Simulation summary

- alpha-alumina, Rh_Al center, charge +2, spin 1, about C1 symmetry, nucleus: O with 3 Al at 1.90 to 2.08 Å and 1 Rh at 1.95 Å, 1.95 Å from the atom with the most spin: DD-PBE0 on HSE06 geometries isotropic ¹⁷O hyperfine coupling a -3.66 MHz, axial ¹⁷O hyperfine coupling b (A∥ = a + 2b) -5.53 MHz, quadrupole coupling eQVzz/h of ¹⁷O -5.21 MHz, net spin on the atom (in its Voronoi cell) 0.044 electrons
- ferroelectric orthorhombic hafnium oxide, nearest-neighbor F_O–C_O pair, charge +2, spin 1/2, on the O site with 3 Hf at a mean 2.10 Å and the O site with 3 Hf at a mean 2.10 Å, about C1 symmetry, nucleus: O with 4 Hf at 2.12 to 2.23 Å, 4.61 Å from the atom with the most spin: DD-PBE0 on HSE06 geometries (remark: the electron may be partly the host's own) isotropic ¹⁷O hyperfine coupling a -7.14 MHz, axial ¹⁷O hyperfine coupling b (A∥ = a + 2b) -1.46 MHz, quadrupole coupling eQVzz/h of ¹⁷O -1.55 MHz, net spin on the atom (in its Voronoi cell) 0.009 electrons
- α-quartz silica (P3₂21), nearest-neighbor Sn_Si–S_O pair, charge -1, spin 1/2, about C1 symmetry, nucleus: O with 1 Si at 1.57 Å and 1 Sn at 2.00 Å, 2.0 Å from the atom with the most spin: HSE06 isotropic ¹⁷O hyperfine coupling a -16.4 MHz, axial ¹⁷O hyperfine coupling b (A∥ = a + 2b) -1.54 MHz, quadrupole coupling eQVzz/h of ¹⁷O -5.04 MHz, field-gradient asymmetry η 0.41, net spin on the atom (in its Voronoi cell) 0.009 electrons, net s spin on the atom (in its PAW sphere) 0.002 electrons
- monoclinic zirconia, Nb_Zr center, charge 0, spin 1/2, about C1 symmetry, nucleus: O with 1 Nb at 2.00 Å and 2 Zr at 2.10 to 2.15 Å, 2.0 Å from the atom with the most spin: DD-PBE0 on HSE06 geometries isotropic ¹⁷O hyperfine coupling a 4.00 MHz, axial ¹⁷O hyperfine coupling b (A∥ = a + 2b) -3.61 MHz, net spin on the atom (in its Voronoi cell) 0.026 electrons
- beta-Ga2O3 (C2/m), Os on Ga's site, charge +1, spin 1, on the Ga site with 6 O at a mean 2.00 Å, about Cs symmetry, nucleus: O with 2 Ga at 1.88 Å and 1 Os at 1.96 Å, 1.96 Å from the atom with the most spin: PBEsol on HSE06 geometries isotropic ¹⁷O hyperfine coupling a -1.85 MHz, axial ¹⁷O hyperfine coupling b (A∥ = a + 2b) -7.35 MHz, quadrupole coupling eQVzz/h of ¹⁷O 5.75 MHz, net spin on the atom (in its Voronoi cell) 0.159 electrons
- HfSiO4 (I41/amd), Si on Hf's site next to Si on Hf's site, charge +3, spin 3/2, about C1 symmetry, nucleus: O with 1 Si at 1.68 Å and 1 Hf at 2.18 Å, 2.82 Å from the atom with the most spin: HSE06 isotropic ¹⁷O hyperfine coupling a -17.7 MHz, axial ¹⁷O hyperfine coupling b (A∥ = a + 2b) -41.6 MHz, quadrupole coupling eQVzz/h of ¹⁷O -13.6 MHz, field-gradient asymmetry η 0.65, net spin on the atom (in its Voronoi cell) 0.818 electrons, net s spin on the atom (in its PAW sphere) 0.013 electrons